## orthorhombic As$_2$In$_5$P$_2$Sb in Imm2, orthorhombic
PET-OMAD-S (machine-learned potential) results
elastic Debye temperature: 233.7 K

## AuIn4 in Ccce
PET-OMat-S (machine-learned potential) results
elastic Debye temperature: 99.36 K

## tetragonal N$_2$SrTi in I$\bar{4}$2d, tetragonal
optB88-vdW results
elastic Debye temperature: 319.3 K

## hexagonal GePtZr in P$\bar{6}$m2, hexagonal
PET-OMat-S (machine-learned potential) results
elastic Debye temperature: 315.3 K

## rhombohedral BiLaMg$_2$O$_6$ in R$\bar{3}$, rhombohedral
DFT (PBEsol) results
elastic Debye temperature: 457.4 K

## orthorhombic BiCdPSi in I2$_1$2$_1$2$_1$, orthorhombic
DFT (PBEsol) results
elastic Debye temperature: 214.3 K

## K3F2Br in Immm
DFT (PBEsol) results
elastic Debye temperature: 231.8 K

## ScInPbI6 in P312
DFT (PBEsol) results
elastic Debye temperature: 94.68 K

## orthorhombic BaBeSi in Pnma, orthorhombic
r2SCAN meta-GGA results
elastic Debye temperature: 251.7 K

## trigonal Be$_7$HgS$_5$Se$_3$ in P3m1, trigonal
DFT (PBEsol) results
elastic Debye temperature: 448.2 K

## monoclinic Al$_2$N$_4$ZnZr in Pm, monoclinic
DFT (PBEsol) results
elastic Debye temperature: 569.8 K

## monoclinic Bi$_4$Hf$_3$Y$_4$Zr in C2/m, monoclinic
DFT (PBEsol) results
elastic Debye temperature: 229.9 K